Simulation summary

Compound  Symmetry  Case  Method  Result
Mo2ZrS4Te2  P-3m1  -  r2SCAN+rVV10  density 5.641 g/cm³; mean distance to the nearest neighbour 2.537 Å; lattice constant a 3.477 Å; lattice constant c 18.74 Å; mean distance from the Mo site to its 3 nearest neighbours 2.423 Å
Ga3Co2Mn  P4/mmm  same cell size and shape as MnCo2Al3  MS-B86bl  density of states within about 0.2 eV of the Fermi level 0.422 states/eV per atom; spin polarisation near the Fermi level 14.78 %; largest spin moment on one atom 2.311 μB